DFT results

1. quartz (SiO2) (space group P3221, #154), carbon substituting for silicon adjacent to a missing oxygen atom, net spin 1 μB at charge +1 and 0 μB at charge 0, in a metastable form at charge 0: r²SCAN (remark: one charge is never the lowest (negative U); one vibration describes it poorly; from an extrapolated curve; such values missed their lab check) dimensionless Huang–Rhys coupling constant S for the defect relaxing in charge state +1 from its charge 0 geometry 130
2. gallium arsenide (GaAs), boron substituting for gallium adjacent to a missing arsenic atom, net spin 1 μB at charge 0 and 0 μB at charge -1, in a metastable form at charge 0: HISS (remark: the same atoms are lower as another defect; a lower electronic state was found; the pair isn't bound at some charges; one vibration describes it poorly; such values missed their lab check) dimensionless Huang–Rhys coupling constant S for the defect relaxing in charge state 0 from its charge -1 geometry 52, 1D effective phonon energy ħΩ, charge 0, 0/-1 CCD 10 meV, dimensionless Huang–Rhys coupling constant S for the defect relaxing in charge state -1 from its charge 0 geometry 39, 1D effective phonon energy ħΩ, charge -1, 0/-1 CCD 14 meV, emission FWHM at 0 K for hole capture in charge state -1 0.13 eV
3. monoclinic ZrO2, strontium substituting for zirconium, net spin 0 μB at charge 0 and 1 μB at charge -1, in a metastable form at charge -1: HISS (remark: one charge is never the lowest (negative U); one vibration describes it poorly; from an extrapolated curve; such values missed their lab check) dimensionless Huang–Rhys coupling constant S for the defect relaxing in charge state 0 from its charge -1 geometry 49
4. monoclinic Ga2O3, zirconium substituting for gallium adjacent to a missing gallium atom, on the Ga site with 4 O neighbours at a mean 1.84 Å and the Ga site with 4 O neighbours at a mean 1.84 Å, net spin 2 μB at charge +2 and 1 μB at charge +1: HSE (remark: the same atoms are lower as another defect; one charge is never the lowest (negative U); the pair isn't bound at some charges; one vibration describes it poorly; such values missed their lab check) dimensionless Huang–Rhys coupling constant S for the defect relaxing in charge state +2 from its charge +1 geometry 61, 1D effective phonon energy ħΩ, charge +2, +2/+1 CCD 20 meV, dimensionless Huang–Rhys coupling constant S for the defect relaxing in charge state +1 from its charge +2 geometry 80, 1D effective phonon energy ħΩ, charge +1, +2/+1 CCD 30 meV